{"formula": "MgTi₂O₄", "sg": "#160", "case": "substitutional selenium impurity at the oxygen site (Se_{O}) (site 4 of 4), 1-in-16 replacement", "xc": "HSE06 hybrid DFT", "remark": "doubtful: the cells may differ in a second way, such as a distortion that only some of them made, so their differences needn't come from the stated change", "substitution energy [eV]": 4.59}
{"formula": "Hf₅Ge₃", "sg": "#193", "case": "substitutional aluminum impurity at the germanium site (Al_{Ge}), 1-in-12 replacement", "xc": "r²SCAN+SOC", "remark": "doubtful: it includes the strain energy of another functional's geometry", "substitution energy [eV]": 0.84}
{"formula": "Ba₂AgIn₃Sn₄", "sg": "#21", "case": "substitutional aluminum impurity at the tin site (Al_{Sn}) (site 1 of 3), 1-in-12 replacement", "xc": "MS1", "remark": "doubtful: it includes the strain energy of another functional's geometry", "substitution energy [eV]": 0.17}
{"formula": "AlB2-type YB2", "sg": "P6/mmm", "case": "W substituting for Y, 1 in 18", "xc": "r2SCAN meta-GGA", "remark": "doubtful", "substitution energy [eV]": 0.74}
{"formula": "phi-AgIn2", "sg": "I4/mcm", "case": "Ga substituting for Ag, 1 in 8", "xc": "AM05", "remark": "doubtful: it includes the strain energy of another functional's geometry", "substitution energy [eV]": 0.15}
{"formula": "Ga₄Al₃N₅P₂", "sg": "#8", "case": "substitutional germanium impurity at the gallium site (Ge_{Ga}) (site 3 of 4), 1-in-8 replacement", "xc": "optB86b-vdW", "remark": "doubtful: it includes the strain energy of another functional's geometry", "substitution energy [eV]": 2.03}
{"formula": "L12 PdCu₃", "case": "substitutional gold impurity at the palladium site (Au_{Pd}), 1-in-8 replacement", "xc": "DFT (PBEsol)", "substitution energy [eV]": 0.07}
{"formula": "orthorhombic LaTaO₄", "case": "substitutional cobalt impurity at the tantalum site (Co_{Ta}), 1-in-4 replacement", "xc": "r²SCAN+rVV10", "remark": "doubtful: it includes the strain energy of another functional's geometry", "substitution energy [eV]": 9.21}